compound	case	theory	remark	result
aq. reaction forming Ti(OH)₂(OOH)₂ plus Ti(OH)₃(NH₂) from H₂O₂ plus Ti(OH)₂(OOH)(NHTi(OH)₃)	undissociated molecules at 1 mol/L in pure water, no explicit solvent	r2SCAN-D4/SMD//B3LYP-D4	checked against only a few measurements	Gibbs free energy of reaction at 25 °C -60.6 kJ mol⁻¹
gas-phase dissociation TeMeCl → TeMe + Cl	-	B2GP-PLYP-D3(BJ)//ωB97X-D3(BJ)	not checked against measurements	bond dissociation energy D_0 2.55 eV